First-principles data

r²SCAN+rVV10 predicts that IrNiCu2 (space group No. 25) has a density of states N(E) averaged over approximately EF ± 0.2 eV of 1.129 states/eV per atom and a ⟨vF⟩ of 2.519 10⁵ m/s.
PBEsol predicts that Li2Au2TiS4 (space group No. 121) has a direction-averaged optical dielectric constant of 7.134 and a n∞ (orientational average) of 2.671.
PBEsol predicts that BaHBrCl (space group Pm) (at 2 GPa) has a lowest ω_opt(Γ) (< 0 if imaginary) of 48.13 cm-1.
PET-MAD-S 1.6 (machine-learned potential) predicts that BeCd4Se5 (space group No. 160) has an elastic stiffness coefficient c44 of 16.20 GPa, a Poisson's ratio from the Hill-averaged bulk and shear moduli of 0.354, a vL (polycrystal) of 3.692 km s⁻¹, a polycrystalline shear wave velocity of 1.756 km s⁻¹ and a θD from elastic constants of 197.4 K.
PBEsol predicts that Sr2Zn3CdGe2Si2 (space group No. 5) has a density of states N(E) averaged over approximately EF ± 0.4 eV of 0.239 states/eV per atom and an ω_max(Γ) of the simulation cell of 340.7 cm-1.
PBEsol gives GdScO2 (space group No. 166) (pressure: 12 GPa) a magnetic moment per atom of 1.7 μ_B/atom.
r2SCAN gives AgIn2 (space group Fm-3m) (remark: without LO-TO splitting) a highest Γ-point phonon frequency of 128 cm-1.
HSE06 predicts that Zr2Co2NiPd (space group No. 12) (remark: without LO-TO splitting) has a highest Γ-point phonon frequency of 337 cm-1.